DFT results

InGaZnO4 with an amorphous structure, Zn atom (neighbours O at 1.90, 1.94 and 2.14 Å; H at 1.62 Å; nearest metal Ga at 3.05 Å; 1.62 Å from the defect) at interstitial H (charge -1; as H on metal; nearest metals Zn at 1.6 Å, In at 1.9 Å, Zn at 2.5 Å, Ga at 3.5 Å and Ga at 3.5 Å); r²SCAN (remark: not checked against measurements; a learned potential made the glass; usually not the lowest form at this charge; without the cell's charged background, about 0.2 eV higher per unit of positive charge; with the core hole its sign may differ); initial-state Zn 1s binding-energy shift (relative to its element's mean in the defect-free film): 0.40 eV; initial-state Zn 1s binding-energy shift (relative to the same atom without the defect): 0.14 eV
C (space group Fd-3m), O on C's site next to O on C's site, charge -1, Cs but nearly C2h symmetry; r²SCAN; mean distance from O to 2 C neighbours (for the defect's O with the shorter distance to its nearest C): 1.377 Å; mean distance from O to 2 C neighbours (for the defect's O with the longer distance to its nearest C): 1.384 Å; net spin moment: 1 μB
the reaction Hf(NH)I3* → Hf(NH)I2* + I* on Hf/N-terminated HfN(100); rev-vdW-DF2 (remark: this method puts whole depositions too far uphill); reaction energy (each species adsorbed separately): 0.54 eV
zirconium in place of an molybdenum atom in amorphous Mo2C, mean of the per-site values; r²SCAN (remark: a learned potential made the glass); Bader charge of Zr: 1.42 e; Bader volume of Zr: 12.5 Å³; magnetic moment of Zr: 0 μB; distance from Zr to its nearest atom: 2.28 Å
gas-phase ion-pair formation e⁻ + TeMe(NHtBu) → TeMe⁻ + NHtBu⁺ (rearranged) + e⁻; ωB97M-V//ωB97X-D3(BJ) (remark: not checked against measurements); thermochemical threshold energy at 0 K: 5.29 eV
zincblende zinc selenide (space group F-43m, #216), point defect As(Se), minimum-energy configuration at every charge state; r²SCAN (remark: not checked against measurements); transition level above valence band (0/-1): 0.29 eV; pressure coefficient of the transition level's height above the valence band (0/-1): -3 meV/GPa; pressure coefficient of the transition level's depth below the conduction band (0/-1): 69 meV/GPa; vs experimental value: ZnSe (F-43m): defect level above the valence band 110 meV (for As, acceptor)
Si/Ti-terminated (131) surface of C54-type TiSi2 containing one Zn-on-Ti point defect 0.6 Å deep, unit cell with a < b < c; rev-vdW-DF2 (remark: this method missed its lab check on pure metals); substitution energy (Zn taken from solid Zn, Ti returned to solid Ti): 2.25 eV; segregation energy (from the like site 4.6 Å deep, negative if this site is favored): -0.87 eV
tetragonal hafnium silicate (space group I41/amd, #141), vanadium at the Hf position, minimum-energy configuration at every charge state; HSE06 (remark: the supercell may bias an open shell's anisotropy; not checked against measurements); slope of the formation energy with tensile biaxial strain in the (001) plane (charge -2, Fermi level at the valence band top): -44 meV/%; slope of the formation energy with tensile strain under uniaxial stress along [100] (charge -2, Fermi level at the valence band top, minimum over orientations): -27 meV/%; slope of the formation energy with tensile strain under uniaxial stress along [100] (charge -2, Fermi level at the valence band top, maximum over orientations): -16 meV/%
α-quartz silica (space group P3221, #154), Li(i)–Ge(Si) complex, charge state +1; r²SCAN (remark: such values missed their lab check); initial-state Si 2p binding-energy shift from the perfect crystal (one atom 3.8 Å from the defect's centre): 1.00 eV; initial-state Si 2p binding-energy shift from the perfect crystal (one atom 4.3 Å from the defect's centre): 0.62 eV
H loss from adsorbed HCOOH to give COOH* and H* on Mo(110) after preadsorption of 2.3 C5H5 per nm², in-plane cell area 1.75 nm²; optB88-vdW//rev-vdW-DF2 (remark: the same calculation in rev-vdW-DF2 missed its lab check on clean surfaces' barriers; the barrier may be too high, as the path starts above the reactants' lowest state); activation barrier from the adsorbed reactant: 0.43 eV
pristine (111) facet of Al, ordered monolayer of the carboxylic acid C7HF5O2 (R-COOH → RCOO* + ½ H2, R = pentafluorophenyl), molecular coverage 4.15 nm⁻², 2 per periodic cell; rev-vdW-DF2 (remark: not checked against measurements; a thicker slab binds a little more weakly); reaction energy per molecule (from the uncoated surface and the gas, negative if favourable): -2.31 eV; reaction energy per area (from the uncoated surface and the gas, negative if favourable): -9.6 eV/nm²
single In-for-Sc substitution in the terminating Sc plane of ScSi(010), axes c < a < b, In relaxes off the site; rev-vdW-DF2 (remark: run without spin, though it may be magnetic); height of In above the clean surface's top atoms: 0.82 Å; displacement of In from the lattice site: 0.82 Å; distance from In to the nearest Si: 3.00 Å; Bader charge of In: 0.24 e; largest displacement of a host atom: 0.06 Å